[DFT (PBEsol)] Hf2CN (P63/mmc): phonon-limited in-plane resistivity ρab at 300 K = 34.80 μΩ-cm, c-axis resistivity due to electron-phonon scattering at 300 K = 36.06 μΩ-cm, EPC constant λ = 0.699, electronic mean free path ℓ at 300 K = 3.666 nm
[DFT (r2SCAN)] SrAuSn (P4/nmm), constrained to the SrRhSn lattice: phonon-limited in-plane resistivity ρab at 300 K = 69.51 μΩ-cm, c-axis resistivity due to electron-phonon scattering at 300 K = 177.6 μΩ-cm, EPC constant λ = 0.799, electronic mean free path ℓ at 300 K = 2.823 nm